Simulation summary

Formula  Symmetry  System  Theory  Remark  Result
RuCp2 adsorbed on GaN(0001), with three F for every four top Ga atoms  -  coverage 0.95 per nm², intact  HSE06-D3//r2SCAN+rVV10  not checked against measurements; the slab has an unscreened polarization field; a bond of the surface opens  adsorption energy (negative if bound) -1.72 eV
clausthalite (lead monoselenide)  -  W interstitial (W_i)  r2SCAN+rVV10  -  Bader charge of the W atom (defect charge +4) 1.18 e; Bader charge of the W atom (defect charge +3) 1.04 e
N/Mo(110) at a coverage of 4.8 atoms/nm²  -  recoil ejection of Mo from the surface, outward normal recoil of Mo (10 Mo-Mo, 2 Mo-N surface bonds, depth 0.94 Å below the top atom), cell area 0.84 nm², 0 K  r2SCAN molecular dynamics  this method missed its lab check on differences between elements' cohesive energies; it probably has to squeeze past another atom; from the kinematics of one elastic head-on hit from behind, so not a sputtering threshold  minimum He ion energy to give the threshold recoil 66.2 eV; minimum Ne ion energy to give the threshold recoil 17.7 eV; minimum Ar ion energy to give the threshold recoil 12.3 eV; minimum Kr ion energy to give the threshold recoil 10.2 eV; minimum Xe ion energy to give the threshold recoil 10.4 eV; minimum electron energy to give the threshold recoil 335 keV
nucleophilic cleavage of the Ge–O bond in Ge(OH)3-OH by aqueous F⁻  -  3 added explicit waters, c(etchant) = 1 mol/L, along the associative path  PBE0-D3(BJ)/SMD//B3LYP-D4  this method missed its lab check; the change with temperature is unreliable  log10 of the Eyring rate per bond in s⁻¹ (80 °C, 1 mol/L of etchant) 1.4
Cl adatom on Ru(0001) precovered with 9.8 O atoms per nm²  -  1.02 nm² surface supercell  rev-vdW-DF2  this method missed its lab check on clean surfaces  adsorption energy (negative if bound) -3.22 eV; change in adsorption energy from the clean surface (positive if weaker) 0.81 eV
interstitial H near the interface of Si3N4 on Si(111)  -  0.6 Å into the amorphous Si3N4 from interface 1, bonded to 1 N at charge +1, bonded to 1 Si at charge -1  HISS  one site in one model; a metastable level in HSE06; its rebonding leaves an atom further out short of a bond; the same calculation in HSE06 missed its lab check  transition level above valence band of Si (0/-1) 0.89 eV
zircon (ZrSiO4)  -  Be replacing Zr (BeZr)  r2SCAN with HSE06 band edges + a polaron self-interaction correction  -  zero phonon line (electron capture at charge -1) 4.54 eV; relaxation energy (electron capture at charge -1) 1.26 eV; mean phonon energy (electron capture at charge -1) 81 meV; lower bound on the Huang Rhys factor (electron capture at charge -1) 15.5; classical barrier to nonradiative capture (electron capture at charge -1) 2.14 eV; emission width at 300 K (electron capture at charge -1) 0.79 eV
ordered Hf0.5Zr0.5O2  Pc  C replacing O adjacent to a missing O atom (CO–VO), polar orthorhombic phase, Hf and Zr in alternate (001) planes, charge -1, spin 1/2, on the O site with 1 Hf and 2 Zr at a mean 2.11 Å and the O site with 2 Hf and 2 Zr at a mean 2.19 Å, about C1 symmetry, nucleus: Hf with 6 O at 2.09 to 2.29 Å and 1 C at 2.15 Å, 6.35 Å from the atom with the most spin  DD-PBE0 on HSE06 geometries  this charge is never the stable one; the isotropic part lacks core polarization  isotropic ¹⁷⁷Hf hyperfine coupling a 41.1 MHz; axial ¹⁷⁷Hf hyperfine coupling b (A∥ = a + 2b) 1.47 MHz
monoclinic-phase ZrO2 (-111), bare prior to replacing O with 2 F (0.8 per square nanometre)  -  recoil ejection of ZrF from the surface, outward-normal kick to the whole ZrF group incl. shared ligands, 5 Zr-O, 1 Zr-F and 1 F-Zr bonds to the surface, Zr 1.15 Å below the highest atom, 1.33 nm² cell, 0 K, one trajectory, 21.11 eV recoil  r2SCAN molecular dynamics  may be off, as the trajectory didn't conserve energy well  angle of its flight from the normal (as the ZrF2O comes clear) 54 degrees; kinetic energy of its lateral motion (as the ZrF2O comes clear) 1.09 eV; kinetic energy of its rotation and vibration (as the ZrF2O comes clear) 2.77 eV; kinetic energy of the slab (as the ZrF2O comes clear) 3.52 eV; largest displacement in the slab (as the ZrF2O comes clear) 1.31 Å
free-standing (101) slab of polar orthorhombic (Pca21) HfO2 with 8 cation layers  -  polar axis ∥ c, surface O-to-F exchange (2 F per O) at a coverage of 1 exchanged O per 36 Å² on each face  r2SCAN on r2SCAN+rVV10 geometries  not checked against measurements; includes the effect of the field from its faces' net charge; the bare film is only metastable; it may have no barrier to the lower form; only metastable  energy change from the bare film (per O replaced by 2 F, taking up HF and giving off H2O, negative if favorable) -3.379 eV
wurtzite aluminium nitride  -  Zn replacing Al adjacent to Zr replacing Al (ZnAl–ZrAl), charge +1, spin 1/2, about Cs symmetry, nucleus: Zr with 5 N at 2.03 to 2.93 Å, part of the defect, 4.98 Å from the atom with the most spin  DD-PBE0 on HSE06 geometries  -  quadrupole coupling eQVzz/h of ⁹¹Zr -15.1 MHz; net spin on the atom (in its Voronoi cell) 0.004 electrons
zircon-type hafnium(IV) silicate  -  N replacing O (NO)  DD-RSH-CAM  a further charge may be stable; the carriers may be the host's own; a charge may not be stable; this method missed its lab check  highest stable charge 5 e